First-principles data

formula; space group; system; experimental value; functional; result
CaSn2O4; Imma; (110) surface, ending in half a plane of Sn over O, from the bulk band edges; -; r2SCAN; electron affinity 2.48 eV
Al1 O4 W1; Cmmm; vacancy-mediated aluminum self-diffusion, ion charge: 3, path: the easiest; -; r2SCAN+U on a learned potential's paths; migration barrier 2.01 eV
V2CP MAX phase(0001) surface; P63/mmc; half a layer of P termination above V; -; r2SCAN; surface energy 2.11 J/m²
UAs2O6; C2/m; -; -; r2SCAN+rVV10; "layer electron affinity 4.75 eV; layer thickness between outermost nuclei 3.31 Å; layer spacing in the crystal 4.77 Å; shortest contact between layers 2.82 Å"
ordered Ga0.25Al0.75N(1 0 0) surface; Pmn21; Al2N2 termination above GaAlN2 and, on the other side, GaAlN2 termination above Al2N2; -; r2SCAN; "mean surface energy 2.37 J/m²; filled surface states above valence top 0.20 eV; empty surface states below conduction bottom 0.60 eV; mean tensile surface stress averaged over directions -0.9 N/m"
CaGa2As2; R-3m; interstitial H, in the growth that favours it most; -; r2SCAN with HSE06 band edges; "formation energy with Fermi level at valence band top (charge +1) 2.18 eV; formation energy with Fermi level at valence band top (charge 0) 1.49 eV; formation energy with Fermi level at valence band top (charge -1) 1.50 eV"
Al1 B6 Bi1 O18 Sr6(3-2-12) surface; R-3; half a layer of O termination above O, half a layer of O and O; -; r2SCAN; surface energy 0.85 J/m²
Cd1 Eu1 Pd1(0 0 1) surface; Pnma; Eu termination above Pd; -; r2SCAN; work function 2.68 eV
EuGe2-type CaSi2; P-3m1; (01-11) surface, ending in Si over Ca; -; r2SCAN; surface energy 0.69 J/m²
BaSr2MgSi2O8; P-3m1; interstitial H, in the growth that favours it most; -; r2SCAN with HSE06 band edges; "formation energy with Fermi level at valence band top (charge +1) -2.18 eV; formation energy with Fermi level at valence band top (charge -1) 6.71 eV"
marcasite-type FeSe2(0 1 0) surface; -; Se termination above Fe; -; r2SCAN; "empty surface states below conduction bottom 0.63 eV; tensile surface stress averaged over directions 0.6 N/m"
alpha-quartz-type BAsO4; -; fluorine replacing oxygen, 6c site (0.08, 0.69, 0.78); -; HSE06; "transition level above valence band (+1/-1) 3.90 eV; transition level below conduction band (+1/-1) 2.67 eV"
Ca1 O4 Ti2(1 3 0) surface; Cmcm; CaO termination above 2 O, from the bulk band edges; -; r2SCAN+U; ionization potential 2.55 eV
PdGeSi (Si content 50%); Pnma; random mixed crystal; -; r2SCAN; volume 15.4 Å³ per atom
CsCl-type YbCd; -; -; -; r2SCAN; volume 26.2 Å³ per atom
K4SnO4; P-1; -; density = 3.12 g/cm³; r2SCAN; "energy above hull 0.0 meV/atom; cohesive energy 3.68 eV/atom; density 3.13 g/cm³; formation energy with spin-orbit coupling -1.674 eV/atom"